DFT results

At the r2SCAN+rVV10 level, a free-standing (110) film of 4 cation layers cut from non-polar orthorhombic (Pbcn) HfO2 (indexed on a 4.9 × 5.7 × 5.2 Å cell, bare) (remark: not checked against measurements) shows a distance between cation planes 1 and 2, counting inward from the surface (average of top and bottom faces) of 3.697 angstrom and a distance between cation planes 2 and 3, counting inward from the surface (average of top and bottom faces) of 3.695 angstrom.

At the r2SCAN+rVV10 level, a freestanding (001)-oriented Hf0.5Zr0.5O2 thin film 3 cation layers thick, cut from the ferroelectric orthorhombic Pca2_1 phase (polarization along the c axis, alternating Hf/Zr layers, per 26 Å² surface cell: 2 adsorbed H2O per side, 1 H⁺ moved from the positive to the negative side) (remark: not checked against measurements) shows a vertical distance from cation layer 1 to cation layer 2, counted from the surface with positive bound charge of 2.534 angstrom and a vertical distance from cation layer 2 to cation layer 3, counted from the surface with positive bound charge of 2.511 angstrom.

At the r2SCAN+rVV10 level, a free-standing (111) film of 3 cation layers cut from monoclinic (P21/c) ZrO2 (in-plane lattice relaxed, with areas as cut, bare) (remark: not checked against measurements) shows a distance between cation planes 1 and 2, counting inward from the surface (average of top and bottom faces) of 2.887 angstrom.